DFT results

r2SCAN meta-GGA gives substitutional sulfur on the carbon site (S_C) in Si3C (space group R-3m, No. 166) (substitution level 1/8) (remark: doubtful: the cell, or its vacuum, may be too small for this result) a substitutional energy of -0.55 eV.
r2SCAN meta-GGA predicts that the (110) CrAu4 surface (space group I4/m, No. 87) (13.9 Å thick film) has a calculated bandgap of 0.00 eV.
DFT-LDA predicts that ordered Al0.5In0.5Sb (space group P-4m2, No. 115) (remark: doubtful: it includes the strain energy of another functional's geometry) has a formation energy referenced to the F-43m phases of AlSb and InSb of 6.313 meV/atom.
DFT-LDA predicts that the (001) facet of galena (PbS) (11.8 Å thick film) (remark: doubtful: it includes the strain energy of another functional's geometry) has an E_surf of 0.30 J/m^2.
DFT (PBEsol) gives the (0001) hcp Ag surface (space group P63/mmc, No. 194) (4.7 Å thick film) an E_surf of 0.97 J/m^2. In the lab, Ag (Fm-3m) shows a mean surface energy of 1.12 J/m² (polycrystal).
DFT (PBE) predicts that Fe2CoNi3 (space group C2, No. 5) has an E_form of -0.03 eV/atom.
PET-OMat-S (machine-learned potential) gives the (11-20) ordered AlAs0.5Sb0.5 surface (space group P3m1, No. 156) (8.4 Å thick film) an E_surf of 0.48 J/m^2.
DFT-LDA predicts that Ca substituting for Sc in ScIn3O6 (space group R3) (1 in 4) has an a of 5.444 Å, a unit-cell parameter c of 14.43 Å, an average of the 6 shortest interatomic distances from the doping site of 2.273 Å and a ΔV_atom/V_atom of 1.465 %.
DFT (PBEsol) gives the (0001) LuOF surface (space group R-3m, No. 166) (12.4 Å thick film) an ionisation energy of 6.53 eV.
DFT (PBEsol) predicts that the (100) Pd4S surface (space group P-421c, No. 114) (5.1 Å thick film) has an E_surf of 1.23 J/m^2.
PET-OMat-S (machine-learned potential) predicts that AuAlTe2 (space group P3m1, No. 156) has a cell volume per atom of 31.6 A^3/atom.
SevenNet-0 (machine-learned potential) predicts that ordered Si0.5Ge0.5 (space group P3m1, No. 156) has a cell volume per atom of 21.8 A^3/atom.
PBE+D3(BJ) gives a sheet of ZrSeTe (space group P3m1) (3 layers) an electronic DOS in a window of about ±0.2 eV centered on the Fermi energy of 0.253 states/eV per atom.
r2SCAN+D3(BJ) predicts that a neutral missing sulfur atom (v_S) (site 6 of 7) in ordered Ta0.75Nb0.25S1.75Se0.25 (space group P3m1, No. 156) (periodic cell with 36 atoms) has an electronic DOS in a window of about ±0.4 eV centered on the Fermi energy of 0.553 states/eV per atom.
r2SCAN meta-GGA predicts that the (11-20) ordered Ta0.5Nb0.5C surface (space group P-6m2, No. 187) (7.6 Å thick film) (remark: doubtful: it includes the strain energy of another functional's geometry) has an E_surf of 2.56 J/m^2.
DFT (PBE) gives the (100) Sc5AlN6 surface (space group C2/m, No. 12) (20.1 Å thick film) an ionisation energy of 3.36 eV.
r2SCAN meta-GGA gives the (11-20) ordered Ge0.25Si0.75 surface (space group R3m, No. 160) (9.7-Å-thick slab passivated with hydrogen) an ionisation energy of 4.77 eV.
r2SCAN+rVV10 gives a neutral Se interstitial in PdSe2 (space group Pbca) (24-atom cell) an electronic DOS in a window of about ±0.4 eV centered on the Fermi energy of 0.501 states/eV per atom.
PET-OMAD-S (machine-learned potential) gives the (010) ordered AlP0.5As0.5 surface (space group Cm, No. 8) (11.9 Å thick film) an E_surf of 0.89 J/m^2.
HSE06 hybrid DFT gives a freestanding sheet of BN a calculated bandgap of 5.60 eV.
PW91 predicts that the (100) AgCuAl2 surface (space group Imm2, No. 44) (8.7 Å thick film) has an E_vac − EF of 3.93 eV.
r2SCAN+rVV10 gives a freestanding sheet of 2H-WTe2 (layer count 3) a conduction band minimum below the vacuum level of 3.74 eV.
DFT (PBE) gives substitutional gallium on the platinum site (Ga_Pt) in La3GdPt4Bi4 (space group P-43m, No. 215) (substitution level 1/8) (remark: doubtful) a net spin magnetisation per cell of 13.95 Bohr magnetons and a maximum site-projected spin moment of 6.928 Bohr magnetons.
DFT (PBEsol) gives Mg2Zn2SSeTe2 (space group Pm) an average electron effective mass of 0.15 m₀.